crystal  case  theory  remark  dopant segregation energy referenced to the central layers of the film (negative values favour segregation) [eV per Al]
self-supporting (101)-cut sheet of tetragonal anatase (I41/amd) TiO₂ made up of 6 layers of cations  2×1 supercell, non-passivated, 1 Al_Ti and 1 F_O in each 39 Å² cell, dopants placed in the outermost cation layer  r2SCAN on r2SCAN+rVV10 geometries  the same calculation in r2SCAN+rVV10 missed its lab check  -0.195
a free-standing (111) film of 6 cation layers cut from polar orthorhombic (Pca21) HfO2  polar axis c, with 1 × (OH⁻ added on the positive face and H⁺ added on the negative face), doped with 1 Al for Hf and 1 interstitial H per 45 Å² cell, dopants in the outermost cation layer at the polarization's negative face  one-shot HSE06 on r2SCAN+rVV10 orbitals and geometries  the same calculation in r2SCAN+rVV10 missed its lab check; includes a lasting rearrangement of the host  -1.290